Computed values

| compound | symmetry | method | remark | orbital moment of the most magnetic element [μB] |
|---|---|---|---|---|
| Mn₂FeCo | Imm2 | DFT-r2SCAN | doubtful | 0.047 |